Within r2SCAN meta-GGA, SrZnSnSe4 (No. 40) is found to have a shear modulus of 19 GPa and a Young's modulus of 47 GPa.

Al4Bi3As (P-43m) was studied in r2SCAN+rVV10, where its bulk modulus equals 52 GPa.

Within HSE06 hybrid DFT, normal spinel magnesium aluminate is found to have a lattice thermal conductivity in its best direction at 300 K by the Boltzmann equation in HSE06 of 36.10 W/(m K).

Ba3ZnTa2O9 (P-3m1) was studied in r2SCAN meta-GGA, where its bulk modulus equals 152 GPa.

YMgPd (P-62m) was studied in r2SCAN meta-GGA, where its energy of formation equals -0.69 eV per atom.

Within r2SCAN+rVV10, YTeSe (No. 63) is found to have a density of 5.34 g/cm³, an energy above competing phases of 75 meV/atom, a cohesive energy of 4.81 eV/atom and a states at Fermi level of 0.08 per eV per atom.

Within r2SCAN meta-GGA, the (001) surface of Y2Si2O7 (P21/m) is found to have an ionization potential of 7.52 eV.

Sc2Ti3Ge4(11-3) surface (No. 14) was studied in r2SCAN meta-GGA, where its work function equals 3.88 eV.